Computed values

compound & method & remark & result \\
\hline
single S atom adsorbed on clean GaN(10$\bar{1}$0) & transition-state theory on rev-vdW-DF2 with r²SCAN+rVV10's prefactor & the same calculation in r2SCAN+rVV10 missed its lab check on barriers; assumes that the spin changes freely along the path & single-path hopping rate in the most favourable direction at 25 °C 4.8e-14 s⁻¹; single-path hopping rate in the most favourable direction at 100 °C 1e-08 s⁻¹; single-path hopping rate in the most favourable direction at 250 °C 0.013 s⁻¹; single-path hopping rate in the most favourable direction at 400 °C 30 s⁻¹ \\
single W adatom on Ru(1 ML, pseudomorphic)/Ir(111) & transition-state theory on r²SCAN+rVV10 & not checked against measurements; the program warned about an electronic state; the added element's arrangement is assumed & single-path hopping rate in the most favourable direction at 25 °C 27 s⁻¹; single-path hopping rate in the most favourable direction at 100 °C 4300 s⁻¹; single-path hopping rate in the most favourable direction at 250 °C 1.4e+06 s⁻¹; single-path hopping rate in the most favourable direction at 400 °C 3.3e+07 s⁻¹ \\
Ga/Ru(0001) (single adatom) & transition-state theory on r²SCAN+rVV10 & this method missed its lab check on barriers; the program warned about an electronic state & single-path hopping rate in the most favourable direction at 25 °C 3.2e+09 s⁻¹; single-path hopping rate in the most favourable direction at 100 °C 1.2e+10 s⁻¹; single-path hopping rate in the most favourable direction at 250 °C 5.4e+10 s⁻¹ \\
a single Mo adatom on Al(111) with Mg in a quarter of its top layer & transition-state theory on r²SCAN+rVV10 & not checked against measurements; the adatom is metastable, as it's lower once it enters or rearranges the surface; functionals disagree on its spin; the added element's arrangement is assumed & single-path hopping rate in the most favourable direction at 25 °C 140 s⁻¹; single-path hopping rate in the most favourable direction at 100 °C 17000 s⁻¹; single-path hopping rate in the most favourable direction at 250 °C 3.9e+06 s⁻¹; single-path hopping rate in the most favourable direction at 400 °C 8e+07 s⁻¹ \\
Cu/Co(2 ML)/Rh(111) (single adatom, pseudomorphic film) & transition-state theory on PBEsol & not checked against measurements; the adatom is metastable, as it's lower once it enters or rearranges the surface; the added element's arrangement is assumed & single-path hopping rate in the most favourable direction at 25 °C 1e+11 s⁻¹ \\
a single In adatom on monolayer 1T-ZrS2 & transition-state theory on r²SCAN+rVV10 & this method missed its lab check on barriers; may depend on the cell and k-mesh & single-path hopping rate in the most favourable direction at 25 °C 1.2e+10 s⁻¹; single-path hopping rate in the most favourable direction at 100 °C 3e+10 s⁻¹ \\